Simulation summary

OH-covered Cu2O(100) (5.6 bridging OH per nm²), a model for native Cu oxide, reaction HfCl4 → HfCl3* + Cl* at a full inhibitor layer of aniline (bound by aniline + OH* → C6H6N* + H2O; 4.2 per nm²), less one molecule per cell,, 1.43 nm² cell
functional: rev-vdW-DF2//r2SCAN+rVV10
remark: not checked against measurements
reaction energy (from the separated reactants to the adsorbed products): -1.55 eV

the reaction CH3C(CH3)OH* → CH3C(CH3)O* + H* on W(110)
functional: optB88-vdW//rev-vdW-DF2
remark: not checked against measurements
reaction energy (each species adsorbed separately): -1.31 eV

m-ZrO2(-111) hydroxylated with 4.5 bridging OH nm⁻², reaction [C2H3O2]* + Hf(NMe2)4 → NMe2* + [C2H3O2]Hf(NMe2)3* (Hf(NMe2)4 = tetrakis(dimethylamido)hafnium) at a full inhibitor layer of acetic acid (bound by AcOH + OH* → C2H3O2* + H2O; 4.5 per nm²), less one molecule per cell,, 1.33 nm² cell
functional: ωB97M-V//r2SCAN+rVV10
remark: not checked against measurements; in the adsorbed product the ligand only bridges to the surface
reaction energy (from the separated reactants to the adsorbed products): -0.87 eV

otherwise H-covered 4H-SiC(0001) with bilayer steps, reaction Si2H6(g) → SiH3* + SiH3* (dissociative adsorption) at two neighbouring atoms of a step's edge (bare C and bare C), 2.62 nm² cell
functional: RPBE//r2SCAN+rVV10
remark: not checked against measurements
reaction energy (from the separated reactants to the product): -2.21 eV

amorphous Al2O3 with 7.2 OH per nm², reaction [C4H10O3P]* + Mo(CO)6 → [C4H10O3P]Mo(CO)5* + CO at a full inhibitor layer of butylphosphonic acid (bound by BuPO3H2 + OH* → PC4H10O3* + H2O; 5.4 per nm²), 1.11 nm² cell
functional: HSE06-D3(BJ)//r2SCAN+rVV10
remark: not checked against measurements; one patch of a glass that a learned potential made; the reference layer relaxed to a lower form; the slab has a lower form
reaction energy (from the separated reactants to the separated products): 1.48 eV

Al(CH3)I2* → AlI2* + CH3* on Al/Sc-terminated Al3Sc(111)
functional: rev-vdW-DF2
remark: this method puts whole depositions too far uphill
reaction energy (each species adsorbed separately): 0.43 eV

dissociation of adsorbed Al(C2H5)Cl2 into adsorbed Al(C2H5)Cl and Cl on the Al/Ni-terminated NiAl(110) surface
functional: RPBE//rev-vdW-DF2
remark: this method puts whole depositions too far uphill
reaction energy (each species adsorbed separately): 0.38 eV

the reaction CH3NC(CH3)N* + O* → CH3C(N)NCH2* + OH* on Cu(111)
functional: rev-vdW-DF2
remark: not checked against measurements
reaction energy (each species adsorbed separately): 0.21 eV